Calculated properties

Q: What does r²SCAN give for HfTi5Zn4 in P4/mmm?
A: The ΔHf is -0.2 eV/atom.

Task: estimate the r²SCAN+U result for V6O7F5 in C2.
Answer: vanadium 3d occupation number per atom 3.0, V 3d-band center vs. EF (occupied states) -2.78 eV, oxygen 2p occupation number per atom 5.0, O 2p-band center vs. EF (occupied states) -4.32 eV, fluorine 2p occupation number per atom 5.6 and F 2p-band center vs. EF (occupied states) -6.73 eV

Q: What does r²SCAN give for La2Ir4InSi3 in P-4m2?
A: The single-crystal elastic constant C11 is 217 GPa, the single-crystal elastic constant C12 is 148 GPa, the single-crystal elastic constant C13 is 130 GPa, the single-crystal elastic constant C33 is 239 GPa, the single-crystal elastic constant C44 is 63.0 GPa and the single-crystal elastic constant C66 is 62.2 GPa.

Q: What does r²SCAN+rVV10 give for CaMo2O5(SeO3)2 in P-1?
A: The average QTAIM atomic volume of Ca is 11.9 Å³, the average QTAIM atomic volume of Mo is 9.2 Å³, the average QTAIM atomic volume of Se is 14.9 Å³ and the average QTAIM atomic volume of O is 14.5 Å³.